When BaPt₂Y (P4/mmm, no. 123) is calculated with DFT-r2SCAN, the average partial charge on barium by Bader partitioning is 1.18 e, the average partial charge on yttrium by Bader partitioning is 1.78 e and the average partial charge on platinum by Bader partitioning is -1.48 e.

We ran DFT-r2SCAN on NiZn₆Zr₂ (P3̄m1, no. 164) and found that its average partial charge on zirconium by Bader partitioning is 1.42 e, its average partial charge on nickel by Bader partitioning is -0.53 e and its average partial charge on zinc by Bader partitioning is -0.38 e.

When F₂MgMnO₈P₂V (P1, no. 1) is calculated with r2SCAN+U, the average partial charge on magnesium by Bader partitioning is 1.78 e, the average partial charge on manganese by Bader partitioning is 1.97 e, the average partial charge on vanadium by Bader partitioning is 2.07 e, the average partial charge on phosphorus by Bader partitioning is 3.89 e, the average partial charge on oxygen by Bader partitioning is -1.51 e and the average partial charge on fluorine by Bader partitioning is -0.77 e.

We ran r2SCAN+rVV10 on Br₅Na₂Tl₃ (C2/m, no. 12) and found that its average partial charge on sodium by Bader partitioning is 0.88 e, its average partial charge on thallium by Bader partitioning is 0.66 e and its average partial charge on bromine by Bader partitioning is -0.75 e.

We ran r2SCAN+rVV10 on AgAsB₂O₆ (C2/c, no. 15) and found that its average partial charge on silver by Bader partitioning is 0.66 e, its average partial charge on boron by Bader partitioning is 2.45 e, its average partial charge on arsenic by Bader partitioning is 2.82 e and its average partial charge on oxygen by Bader partitioning is -1.40 e.

When CrNiRhRu (Pmmm, no. 47) is calculated with DFT-r2SCAN, the average partial charge on chromium by Bader partitioning is 0.91 e, the average partial charge on nickel by Bader partitioning is -0.10 e, the average partial charge on ruthenium by Bader partitioning is -0.24 e and the average partial charge on rhodium by Bader partitioning is -0.57 e.

We ran DFT-r2SCAN on Li2LaAcF8 (I-4) and found that its average partial charge on lithium by Bader partitioning is 0.92 e, its average partial charge on lanthanum by Bader partitioning is 2.38 e, its average partial charge on actinium by Bader partitioning is 2.49 e and its average partial charge on fluorine by Bader partitioning is -0.84 e.

We ran DFT-r2SCAN on Pt₃S₈Ta₂ (Pbam, no. 55) and found that its average partial charge on platinum by Bader partitioning is 0.18 e, its average partial charge on tantalum by Bader partitioning is 2.07 e and its average partial charge on sulfur by Bader partitioning is -0.58 e.

When Al₂Au₂Zr (P4/nmm, no. 129) is calculated with DFT-r2SCAN, the average partial charge on zirconium by Bader partitioning is 1.61 e, the average partial charge on gold by Bader partitioning is -2.60 e and the average partial charge on aluminum by Bader partitioning is 1.79 e.

When As₄Ba₂Cu₃ (Ibam, no. 72) is calculated with DFT-r2SCAN, the average partial charge on barium by Bader partitioning is 1.33 e, the average partial charge on copper by Bader partitioning is 0.13 e and the average partial charge on arsenic by Bader partitioning is -0.76 e.

We ran r2SCAN+rVV10 on C₁₇H₁₄ClIO₂S (P1̄, no. 2) and found that its average partial charge on carbon by Bader partitioning is 0.03 e, its average partial charge on hydrogen by Bader partitioning is 0.06 e, its average partial charge on oxygen by Bader partitioning is -1.25 e, its average partial charge on sulfur by Bader partitioning is 1.34 e, its average partial charge on iodine by Bader partitioning is 0.14 e and its average partial charge on chlorine by Bader partitioning is -0.26 e.

We ran r2SCAN+rVV10 on Nb₂SiTe₄ (P2/m, no. 10) and found that its average partial charge on niobium by Bader partitioning is 1.11 e, its average partial charge on silicon by Bader partitioning is -0.14 e and its average partial charge on tellurium by Bader partitioning is -0.52 e.

When Cr₂V (I4/mmm, no. 139) is calculated with DFT-r2SCAN, the average partial charge on vanadium by Bader partitioning is 0.46 e and the average partial charge on chromium by Bader partitioning is -0.23 e.

We ran DFT-r2SCAN on Zn₃Zr₂ (P4/mbm, no. 127) and found that its average partial charge on zirconium by Bader partitioning is 1.31 e and its average partial charge on zinc by Bader partitioning is -0.87 e.

We ran r2SCAN+rVV10 on AgCl₅KY (C2/c, no. 15) and found that its average partial charge on potassium by Bader partitioning is 0.88 e, its average partial charge on silver by Bader partitioning is 0.60 e, its average partial charge on yttrium by Bader partitioning is 2.19 e and its average partial charge on chlorine by Bader partitioning is -0.73 e.

We ran DFT-r2SCAN on Rh₂Ti₂Zn (Immm, no. 71) and found that its average partial charge on titanium by Bader partitioning is 1.40 e, its average partial charge on rhodium by Bader partitioning is -1.42 e and its average partial charge on zinc by Bader partitioning is 0.04 e.

We ran DFT-r2SCAN on V12RuSi3 (Pmmm) and found that its average partial charge on vanadium by Bader partitioning is 0.53 e, its average partial charge on ruthenium by Bader partitioning is -1.97 e and its average partial charge on silicon by Bader partitioning is -1.47 e.

We ran DFT-r2SCAN on Cr₃VW (Cmcm, no. 63) and found that its average partial charge on vanadium by Bader partitioning is 0.73 e, its average partial charge on tungsten by Bader partitioning is -0.78 e and its average partial charge on chromium by Bader partitioning is 0.02 e.

We ran DFT-r2SCAN on AgAsBeO₄ (I4̄, no. 82) and found that its average partial charge on silver by Bader partitioning is 0.71 e, its average partial charge on beryllium by Bader partitioning is 1.77 e, its average partial charge on arsenic by Bader partitioning is 2.88 e and its average partial charge on oxygen by Bader partitioning is -1.34 e.

When LiRbS (P4/nmm, no. 129) is calculated with DFT-r2SCAN, the average partial charge on rubidium by Bader partitioning is 0.76 e, the average partial charge on lithium by Bader partitioning is 0.88 e and the average partial charge on sulfur by Bader partitioning is -1.65 e.

When F₆O₄STe₂ (P2₁2₁2₁, no. 19) is calculated with DFT-r2SCAN, the average partial charge on tellurium by Bader partitioning is 2.77 e, the average partial charge on sulfur by Bader partitioning is 4.08 e, the average partial charge on oxygen by Bader partitioning is -1.38 e and the average partial charge on fluorine by Bader partitioning is -0.69 e.

When Mg₂SnZn₃ (P6₃/mmc, no. 194) is calculated with DFT-r2SCAN, the average partial charge on magnesium by Bader partitioning is 1.54 e, the average partial charge on zinc by Bader partitioning is -0.51 e and the average partial charge on tin by Bader partitioning is -1.56 e.

When Al₃Cu₃Ni₂ (P6̄2m, no. 189) is calculated with DFT-r2SCAN, the average partial charge on nickel by Bader partitioning is -2.11 e, the average partial charge on copper by Bader partitioning is -0.43 e and the average partial charge on aluminum by Bader partitioning is 1.84 e.

We ran DFT-r2SCAN on Ge₂ScTa₂Y (P4mm, no. 99) and found that its average partial charge on yttrium by Bader partitioning is 1.56 e, its average partial charge on scandium by Bader partitioning is 1.46 e, its average partial charge on tantalum by Bader partitioning is 0.36 e and its average partial charge on germanium by Bader partitioning is -1.87 e.

When LaNi (Pnma, no. 62) is calculated with DFT-r2SCAN, the average partial charge on lanthanum by Bader partitioning is 1.11 e and the average partial charge on nickel by Bader partitioning is -1.11 e.

We ran r2SCAN+rVV10 on Ca₅SnTe₆ (C2/m, no. 12) and found that its average partial charge on calcium by Bader partitioning is 1.47 e, its average partial charge on tin by Bader partitioning is 0.80 e and its average partial charge on tellurium by Bader partitioning is -1.36 e.

When Fr2KScBr6 (Fm-3m) is calculated with r2SCAN+rVV10, the average partial charge on francium by Bader partitioning is 0.88 e, the average partial charge on potassium by Bader partitioning is 0.82 e, the average partial charge on scandium by Bader partitioning is 1.94 e and the average partial charge on bromine by Bader partitioning is -0.75 e.

We ran DFT-r2SCAN on Ge₃SiTi₂ (Pmma, no. 51) and found that its average partial charge on titanium by Bader partitioning is 1.30 e, its average partial charge on germanium by Bader partitioning is -0.73 e and its average partial charge on silicon by Bader partitioning is -0.41 e.

When RuRh3Pt12 (P4/mmm) is calculated with DFT-r2SCAN, the average partial charge on ruthenium by Bader partitioning is 0.58 e, the average partial charge on rhodium by Bader partitioning is 0.26 e and the average partial charge on platinum by Bader partitioning is -0.11 e.

When Cu₄MnPd₃ (I4/mmm, no. 139) is calculated with DFT-r2SCAN, the average partial charge on manganese by Bader partitioning is 0.83 e, the average partial charge on palladium by Bader partitioning is -0.38 e and the average partial charge on copper by Bader partitioning is 0.08 e.

When AgAlHg₂Te₄ (I4̄2m, no. 121) is calculated with r2SCAN+rVV10, the average partial charge on silver by Bader partitioning is 0.16 e, the average partial charge on mercury by Bader partitioning is 0.18 e, the average partial charge on aluminum by Bader partitioning is 1.98 e and the average partial charge on tellurium by Bader partitioning is -0.62 e.

We ran DFT-r2SCAN on TiGa2 (Cmmm) and found that its average partial charge on titanium by Bader partitioning is 1.14 e and its average partial charge on gallium by Bader partitioning is -0.57 e.